Within r²SCAN+rVV10, a surface Ir atom (bonded to O and 9 Ir, and to Si of the adsorbate; 1.2 Å below the adsorbate-free surface's top heavy atom) beside intact adsorbed SiBr4 on Ir(111) with one fcc-bound O atom per four top-layer Ir atoms (2×2 periodicity) (adsorbate coverage of 0.98 per nm²) (remark: at best metastable, as a reacted form is lower) is found to have a d(Ir–O) of 2.26 Å, an Ir-Ir bond length (min) of 2.62 Å, a longest Ir-Ir bond distance of 2.83 Å and an Ir–Si(ads) bond length of 2.45 Å.